First-principles data

According to rMS-RPBEl, Cu3Au-type PtCu3 has a volume of 12.5 Å³ per atom.
According to LDA, ordered InP0.25Sb0.75 [R3m] (biaxially strained by -4.5% in the (0001) plane) has a volume of 29.6 Å³ per atom.
According to HSE06, La6Sb2Se3S [C2] has a volume of 29.8 Å³ per atom.
According to CHGNet 0.3.0+D3(BJ) (machine-learned potential), ordered Sc0.6Al0.4N [R-3m] (biaxially strained by +3% in the (0001) plane) has a volume of 10.3 Å³ per atom.
At the vdW-DF3-opt2 level, Ta3C2 [P-3m1] shows a volume of 12.8 Å³ per atom.
According to HISS, ordered Mg0.25Cd0.75Te [P-43m] has a volume of 34.4 Å³ per atom.
According to PBEsol+SOC, ZnMg5Te6 [P-31m] (uniaxially strained by +2% along [0001]) has a volume of 25.6 Å³ per atom.
At the MS-PBEl level, Ga5InAs6 [R3] shows a volume of 24.1 Å³ per atom.
At the r2SCAN+SOC level, Bi2HgF8 [C2/m] shows a volume of 15.7 Å³ per atom.
According to r2SCAN, ordered AlP0.2Sb0.8 [R3m] has a volume of 27.6 Å³ per atom.
According to PBEsol, AuKC2 [P4_2/mmc] has a volume of 24.4 Å³ per atom.
According to OFR2, Mg2Cu3Ni [P-3m1] has a volume of 13.5 Å³ per atom.